Computed values

MgBiSbF8 (#8) was studied in PET-MAD-S 1.6+D3(BJ) (machine-learned potential) (remark: doubtful: the cell and its end members may not have kept one structure), where its energy of mixing from MgSb2F8 and MgBi2F8 in the C2/m structure equals 11.37 meV/atom.